## Mo2S3Se, nanosheet, εxx = +1.5%, other strain components zero, x ∥ shortest lattice vector
HSE06@PBE results
remark: doubtful
ionization energy: 5.69 eV

## Zn2PBr, nanosheet, uniaxial ε = -0.75% along the shortest lattice translation
revPBE+SOC results
remark: doubtful
ionization energy: 4.07 eV

## CdI2, nanosheet
PBE0@PBE results
ionization energy: 7.44 eV

## InBr, nanosheet
DFT (LDA) results
ionization energy: 5.03 eV

## WTe2, nanosheet, biaxial in-plane strain ε = +0.5%
DFT-PBE results
ionization energy: 4.67 eV

## ScSbSe2Te, nanosheet
r2SCAN+D3(BJ) results
remark: doubtful
ionization energy: 4.86 eV

## Hf3SnSSe7, sheet
MS2 results
ionization energy: 5.92 eV

## Hf3S4Se2, nanosheet, biaxial in-plane strain ε = -0.75%
HSE06@PBE results
ionization energy: 6.39 eV